DFT results

DSH predicts that YLuH2O2S2 in Pm (+1.2% biaxial strain in the (001) plane) has an onset energy of strong light absorption (abs. coeff. 10/μm) of 5.406 eV, a reflectance at 589 nm of 12.48 %, an index of refraction at 589 nm of 2.092, a k at 589 nm of 0.000, an index of refraction at 193 nm of 2.882 and a k at 193 nm of 0.826.